Simulation summary

At the rev-vdW-DF2 level, a freestanding sheet of SnCoCl$_{6}$ (space group R3, #146) (number of layers: 1) shows a net magnetic moment μ of 0.38 μB/atom.
At the PBE level, rutile molybdenum dioxide (space group P4$_{2}$/mnm, #136) shows a net magnetic moment μ of 0.67 μB/atom.
According to PBEsol, a (001)-oriented surface of α-iron (7.1 Å thick) has a net magnetic moment μ of 2.68 μB/atom.
According to PBEsol, Co$_{3}$Al (space group Pm$\bar{3}$m, #221) has a net magnetic moment μ of 0.97 μB/atom.
According to PBEsol, a (110)-oriented surface of AgCo$_{2}$ (space group I4/mmm, #139) (3.8 Å thick) has a net magnetic moment μ of 1.25 μB/atom.
At the r2SCAN+rVV10 level, a (001)-oriented film of Ni$_{2}$Fe$_{3}$ (film thickness ca. 13 Å, Miller indices {100} referred to the underlying tetragonal lattice) shows a net magnetic moment μ of 1.96 μB/atom.
According to PBE, a (001)-oriented surface of NbTiO$_{4}$ (space group P2$_{1}$/c, #14) (10.2 Å thick) (remark: doubtful) has a net magnetic moment μ of 0.16 μB/atom.
According to PBEsol, FeCoPd (space group I4mm) has a net magnetic moment μ of 1.63 μB/atom.
At the PBEsol level, a freestanding sheet of VHfS$_{4}$ (space group P2/m, #10) (number of layers: 1) shows a net magnetic moment μ of 0.17 μB/atom.
According to revTPSS, FeO (space group Fm-3m) has a net magnetic moment μ of 2.00 μB/atom.
According to PBEsol, CoRh (space group P$\bar{6}$m2, #187) has a net magnetic moment μ of 1.23 μB/atom.
At the LDA level, Ge$_{2}$WCrTe$_{6}$ (space group R3, #146) shows a net magnetic moment μ of 0.45 μB/atom.
According to PBEsol, InScFeS$_{4}$ (space group Imma, #74) has a net magnetic moment μ of 0.57 μB/atom.
At the revPBE level, the (110) surface of Rb2NaCoF6 (space group Fm-3m) (6.1 Å film) (remark: doubtful: the cell isn't fully relaxed) shows a net magnetic moment μ of 0.40 μB/atom.
According to PBE, a freestanding sheet of ordered VCl$_{1.5}$Br$_{1.5}$ has a net magnetic moment μ of 0.50 μB/atom.
At the PBEsol level, a (001)-oriented film of trititanium pentoxide (slab thickness of about 10 Å) shows a net magnetic moment μ of 0.00 μB/atom.
According to PW91, the (0001) surface of D019 Fe3Ge (space group P63/mmc) (8.3 Å film) has a net magnetic moment μ of 1.60 μB/atom.
At the PBE level, a (100)-oriented surface of zirconium cobalt hydride (space group Cmcm, #63) (7.1 Å thick) shows a net magnetic moment μ of 0.16 μB/atom.
According to PBE, Mn$_{4}$Sr$_{3}$BaO$_{12}$ (space group P$\bar{6}$m2, #187) (remark: not the ground state) has a net magnetic moment μ of 0.60 μB/atom.
At the RPBE level, VWO$_{4}$ (space group Cmmm, #65) shows a net magnetic moment μ of 0.36 μB/atom.
At the PBE level, Fe4Pt2NiPdB4 (space group Amm2) shows a net magnetic moment μ of 0.73 μB/atom.
According to PBEsol, Cu$_{4}$Ag$_{2}$RhCo (space group P4/nmm, #129) has a net magnetic moment μ of 0.21 μB/atom.
At the r²SCAN level, a (001)-oriented film of Ni$_{2}$Pt (around 12 Å thick, {110} surface in the parent cubic setting) shows a net magnetic moment μ of 0.71 μB/atom.
According to PBEsol, Pd$_{3}$NiMn$_{2}$Ge$_{3}$ (space group Amm2, #38) has a net magnetic moment μ of 0.76 μB/atom.